Computed values

bare TiN(100) versus amorphous Si3N4 with 4.3 NH2 and 4.3 NH per nm², initial uptake of tricarbonyl(2,3-dimethylbutadiene)ruthenium after the inhibitor 3-hexyne (100 Pa; a layer with a one-molecule gap in each cell wherever it stays), precursor at 10 Pa / transition-state theory on rev-vdW-DF2//r²SCAN+rVV10 (no better than guessing on published processes) (remark: this method missed its lab check on sticking probabilities; first steps on ideal surfaces, not a film's selectivity; one patch of a glass that a learned potential made; the limits are for a further step that takes 1 s or no time; the slab has a lower form; this approach missed its lab check on selectivity) / lower-bound estimate of the decadic logarithm of the uptake-rate ratio of TiN(100) to Si$_3$N$_4$ at 150 °C: 15.7 / lower-bound estimate of the decadic logarithm of the uptake-rate ratio of TiN(100) to Si$_3$N$_4$ at 250 °C: 12.1 / log10 of the TiN(100)/Si$_3$N$_4$ uptake rate ratio, upper limit, at 150 °C: 17.1 / log10 of the TiN(100)/Si$_3$N$_4$ uptake rate ratio, upper limit, at 250 °C: 13.4